At the r2SCAN+U level, MnLi₂F₅ in C2/c shows an average Li vibrational frequency ωav of 341 cm-1, an average Mn vibrational frequency ωav of 304 cm-1 and an average F vibrational frequency ωav of 292 cm-1. According to r2SCAN, MgSiF₆ in R-3 has an average Mg vibrational frequency ωav of 342 cm-1, an average Si vibrational frequency ωav of 574 cm-1 and an average F vibrational frequency ωav of 369 cm-1. At the r2SCAN level, NbSiO₄ in I4₁/amd shows an average Nb vibrational frequency ωav of 253 cm-1, an average Si vibrational frequency ωav of 595 cm-1 and an average O vibrational frequency ωav of 512 cm-1. According to r2SCAN, BiGdO₃ in R-3 has an average Gd vibrational frequency ωav of 135 cm-1, an average Bi vibrational frequency ωav of 106 cm-1 and an average O vibrational frequency ωav of 346 cm-1. According to r2SCAN+U, FeCoF₄ in P2₁/c has an average Co vibrational frequency ωav of 220 cm-1, an average Fe vibrational frequency ωav of 217 cm-1 and an average F vibrational frequency ωav of 288 cm-1. According to r2SCAN+rVV10, La₂CaSe₄ in P2/m has an average Ca vibrational frequency ωav of 161 cm-1, an average La vibrational frequency ωav of 111 cm-1 and an average Se vibrational frequency ωav of 124 cm-1. According to r2SCAN+rVV10, Ag₃SbTe₄ in Pmn2₁ has an average Ag vibrational frequency ωav of 79 cm-1, an average Sb vibrational frequency ωav of 129 cm-1 and an average Te vibrational frequency ωav of 101 cm-1. According to r2SCAN+rVV10, RhS₂O₆F₂ in P-1 has an average Rh vibrational frequency ωav of 186 cm-1, an average S vibrational frequency ωav of 678 cm-1, an average O vibrational frequency ωav of 521 cm-1 and an average F vibrational frequency ωav of 356 cm-1. At the r2SCAN level, ZnGeO3 in C2/c shows an average Zn vibrational frequency ωav of 171 cm-1, an average Ge vibrational frequency ωav of 296 cm-1 and an average O vibrational frequency ωav of 473 cm-1. According to r2SCAN, BiBaSbO₆ in P-31c has an average Ba vibrational frequency ωav of 89 cm-1, an average Bi vibrational frequency ωav of 157 cm-1, an average Sb vibrational frequency ωav of 228 cm-1 and an average O vibrational frequency ωav of 424 cm-1. According to r2SCAN, Al₂Nb₃C in P4₁32 has an average Nb vibrational frequency ωav of 195 cm-1, an average Al vibrational frequency ωav of 291 cm-1 and an average C vibrational frequency ωav of 570 cm-1. At the r2SCAN level, RhHg2 in P4/mmm shows an average Rh vibrational frequency ωav of 151 cm-1 and an average Hg vibrational frequency ωav of 84 cm-1. According to r2SCAN, MoEuO₄F in P2₁/c has an average Eu vibrational frequency ωav of 133 cm-1, an average Mo vibrational frequency ωav of 293 cm-1, an average O vibrational frequency ωav of 434 cm-1 and an average F vibrational frequency ωav of 267 cm-1. At the r2SCAN level, InHf₂P₃O₁₂ in R-3c shows an average In vibrational frequency ωav of 44 cm-1, an average Hf vibrational frequency ωav of 163 cm-1, an average P vibrational frequency ωav of 658 cm-1 and an average O vibrational frequency ωav of 499 cm-1. At the r2SCAN+rVV10 level, In3GaSb4 in P-43m shows a phonon band center of 124 cm-1, a ΘD from the first moment of the phonon DOS of 238 K, a largest frequency gap in the phonon band structure of 0 cm-1, an energy of zero-point lattice vibrations of 23.1 meV atom⁻¹ and a cv at 298 K of 0.213 kJ/(kg K). According to r2SCAN, RuP in Pnma has an average Ru vibrational frequency ωav of 172 cm-1 and an average P vibrational frequency ωav of 326 cm-1.